Simulation summary

At the rVV10 level, CrCa2O3Br (P4/nmm) (remark: not the ground state) shows a volume of 16 Å³ per atom.